Simulation summary

We ran LDA on bromine on the selenium site in silicon diselenide [No. 15] (sublattice concentration 1/24) (remark: doubtful: it includes the strain energy of another functional's geometry) and found that its substitution energy is 0.68 eV. When Cl substituting for Se (next to 1 Pt and 2 Sn) in Sn3PtS6Se2 [P1] (1 in 4) is calculated with PBEsol, the computed widest gap near the Fermi level is 0.735 eV and the computed gap between filled and empty levels is 0.000 eV. We ran r²SCAN on a neutral vacancy on the antimony sublattice in PbSb2O6-type strontium metaantimonate [No. 162] (27-site supercell) and found that its net spin moment of the cell is 5 μB and its largest spin moment on one atom is 0.685 μB. We ran RPBE on a neutral Sn vacancy (site 3 of 3) in SnSiGe2 [P1] (24-atom cell, from the pure elements) (remark: doubtful: it includes the strain energy of another functional's geometry) and found that its formation energy is 1.68 eV. We ran PET-OMat-S (machine-learned potential) on iodine on the sulfur site in MoVS2Se2 [No. 187] (sublattice concentration 1/8) (remark: doubtful: it includes the strain energy of another functional's geometry) and found that its substitution energy is 0.35 eV. We ran PBEsol on Zn2HfO4 [No. 227] (remark: doubtful) and found that its hole mass (harmonic mean over directions) is 1.654 m_e. When SiGe2C2 [Cm] is calculated with PBE, the volume is 14.1 Å³ per atom. We ran PBE on PdPt3Ge2Si2 [No. 6] and found that its formation energy is -0.51 eV per atom. We ran PBE+D3(BJ) on an atomically thin sheet of SiSSe [No. 156] (3 ML) and found that its computed smallest direct gap is 0.953 eV. We ran PBE on NaLi2Rh3O6 [No. 12] and found that its transverse speed of sound in a polycrystal is 3.010 km/s and its elastic Debye temperature is 461.2 K. We ran GLLB-SC on β-germanium nitride and found that its computed band gap is 3.67 eV. When the Co3NiSi4(001) surface [No. 4] (8.9 Å slab) is calculated with PBEsol, the work function is 4.75 eV. We ran LDA on ordered In0.5Ga0.5S [No. 160] and found that its volume is 22.7 Å³ per atom. When wurtzite aluminum antimonide [No. 186] is calculated with r²SCAN, the formation energy is -0.25 eV per atom. As measured, AlSb (zincblende, F-43m) has a formation enthalpy of -0.261 eV/atom (298.15 K). We ran r²SCAN on the ordered PbS0.5Se0.5(11-20) surface [No. 156] (10.1 Å slab) (remark: doubtful: it includes the strain energy of another functional's geometry) and found that its surface energy is 0.12 J/m². When the (010) surface of WMoGeSi3 [Amm2] (6.9 Å film) is calculated with PW91, the density of states within about 0.2 eV of the Fermi level is 0.670 states/eV per atom.